Simulation summary

formula & space group & system & measured & functional & remark & calculated E$_g$ [eV] \\
\hline
GdO2 & C2/m & (010) surface, 5.8 Å film & - & HSE06 & - & 3.6 \\
TiIrZn$_2$ intermetallic & #11 & - & - & LDA & - & 0.0 \\
Co1 P1 S1(010) & #14 & 13.4 Å film & bulk Co1 P1 S1 (pyrite-type derivative, tetragonal): band gap 0.4 eV (298 K) & HISS & - & 1.3 \\
Cl1 O1 Pu1 & #129 & - & - & HSE06 & doubtful & 1.5 \\